Calculated properties

[r²SCAN] Mg5Pd4Pt in P4/mmm, No. 123: dNN(Mg–Pt) = 2.72 Å, dNN(Mg–Pd) = 2.73 Å
[r²SCAN] Na5Nd4Ge4O16F in I-4, No. 82: dNN(Ge–O) = 1.74 Å, dNN(Nd–O) = 2.34 Å, dNN(Na–O) = 2.36 Å, dNN(Nd–F) = 2.60 Å
[r²SCAN] Mg2RhBi in P4/mmm, No. 123: dNN(Mg–Rh) = 2.69 Å, first-neighbor distance r(Bi–Bi) = 3.23 Å
[r2SCAN+U] PbPuCl6 in R-3, No. 148: dNN(Pu–Cl) = 2.61 Å, dNN(Pb–Cl) = 2.90 Å
[r2SCAN+rVV10] Rb2Mg3Br8 in C2/m: dNN(Mg–Br) = 2.63 Å, dNN(Rb–Br) = 3.32 Å
[r2SCAN+rVV10] Y4ZrSb5 in I4/m: dNN(Zr–Sb) = 2.97 Å, dNN(Y–Sb) = 3.05 Å
[r²SCAN] LaAsSe3 in Pnma: dNN(As–Se) = 2.49 Å, dNN(La–Se) = 3.10 Å
[r²SCAN] Zr2Ir3Si5 in Ibam, No. 72: dNN(Ir–Si) = 2.28 Å, dNN(Zr–Si) = 2.90 Å
[r²SCAN] Sr2W2N5 in C2/m, No. 12: dNN(W–N) = 1.78 Å, dNN(Sr–N) = 2.50 Å
[r2SCAN+rVV10] arsenous iodide in P-31m, No. 162: dNN(As–I) = 2.87 Å
[r²SCAN] YSc2Zr3N6 in C2/m: dNN(Zr–N) = 2.23 Å, dNN(Sc–N) = 2.30 Å, dNN(Y–N) = 2.36 Å
[r²SCAN] Tutton salt Tl2Zn(SO4)2·6H2O: dNN(H–O) = 0.98 Å, dNN(S–O) = 1.48 Å, dNN(Zn–O) = 2.04 Å, dNN(Tl–O) = 2.79 Å
[r²SCAN] VMn2Fe5 in I4/mmm: first-neighbor distance r(Fe–Fe) = 2.48 Å, dNN(V–Fe) = 2.48 Å, dNN(Mn–Fe) = 2.56 Å
[r²SCAN] FrRb4F5 in C2/m, No. 12: dNN(Rb–F) = 2.76 Å, dNN(Fr–F) = 2.98 Å
[r²SCAN] Ba3Sr7Ga4 in C2/m: dNN(Sr–Ga) = 3.24 Å, dNN(Ba–Ga) = 3.68 Å
[r²SCAN] ZrTaV4 in F-43m: first-neighbor distance r(V–V) = 2.55 Å, dNN(Ta–V) = 2.99 Å, dNN(Zr–V) = 2.99 Å
[r2SCAN+U] cupric phosphate in P21/c, No. 14: dNN(P–O) = 1.51 Å, dNN(Cu–O) = 1.94 Å
[r²SCAN] YNiGe in Imm2, No. 44: dNN(Ni–Ge) = 2.43 Å, dNN(Y–Ni) = 2.87 Å, dNN(Y–Ge) = 2.92 Å
[r2SCAN+rVV10] Li3Y3PuSe8 in R-3m, No. 166: dNN(Pu–Se) = 2.82 Å, dNN(Li–Se) = 2.83 Å, dNN(Y–Se) = 2.85 Å
[r²SCAN] antiperovskite Mg3BiN: dNN(Mg–N) = 2.20 Å, dNN(Mg–Bi) = 3.11 Å
[r2SCAN+rVV10] SbTeCl in P3m1, No. 156: dNN(Sb–Cl) = 2.93 Å, dNN(Sb–Te) = 2.95 Å
[r2SCAN+U+rVV10] KTlCoCl4 in P21/m, No. 11: dNN(Co–Cl) = 2.26 Å, dNN(K–Cl) = 3.10 Å, dNN(Tl–Cl) = 3.12 Å
[r²SCAN] Ba2Pt6SnB in R-3m, No. 166: dNN(Pt–B) = 2.15 Å, dNN(Pt–Sn) = 2.70 Å, dNN(Ba–Pt) = 3.25 Å
[r²SCAN] Ba3NdIrO6 in R-3c, No. 167: dNN(Ir–O) = 2.13 Å, dNN(Nd–O) = 2.38 Å, dNN(Ba–O) = 2.70 Å
[r²SCAN] YAc(BO3)2 in C2/c, No. 15: dNN(B–O) = 1.37 Å, dNN(Y–O) = 2.26 Å, dNN(Ac–O) = 2.56 Å
[r2SCAN+rVV10] FrLuMnSe3 in Cmcm, No. 63: dNN(Mn–Se) = 2.48 Å, dNN(Lu–Se) = 2.82 Å, dNN(Fr–Se) = 3.68 Å
[r²SCAN] Ba12Ag6Ga in Im-3: first-neighbor distance r(Ag–Ag) = 2.82 Å, dNN(Ba–Ag) = 3.33 Å, dNN(Ba–Ga) = 4.03 Å
[r²SCAN] TiPd6Al in P4/mmm, No. 123: dNN(Pd–Al) = 2.74 Å, first-neighbor distance r(Pd–Pd) = 2.74 Å, dNN(Ti–Pd) = 2.74 Å
[r2SCAN+rVV10] C8H6CaO5 in P21/c, No. 14: dNN(H–O) = 0.97 Å, dNN(H–C) = 1.08 Å, dNN(C–O) = 1.26 Å, first-neighbor distance r(C–C) = 1.39 Å, dNN(Ca–O) = 2.29 Å
[r²SCAN] Y4Co3Ni in Pmm2: first-neighbor distance r(Co–Co) = 2.24 Å, dNN(Co–Ni) = 2.36 Å, dNN(Y–Co) = 2.88 Å, dNN(Y–Ni) = 2.90 Å
[r²SCAN] VCo2Pd in R-3m, No. 166: dNN(V–Co) = 2.41 Å, first-neighbor distance r(Pd–Pd) = 2.60 Å, dNN(V–Pd) = 2.60 Å
[r²SCAN] Zr2NbPt9 in P4/mmm, No. 123: dNN(Nb–Pt) = 2.80 Å, first-neighbor distance r(Pt–Pt) = 2.80 Å, dNN(Zr–Pt) = 2.83 Å